First-principles data

| compound | case | theory | remark | segregation energy from its most stable site in bulk Rh (negative if bound) (most stable site) [eV] |
|---|---|---|---|---|
| Sn at the Σ5 (001) twist grain boundary in fcc Rh | 1.38 solute atoms per nm² | GGA-PBEsol | the same calculation in r2SCAN missed its lab check | -0.61 |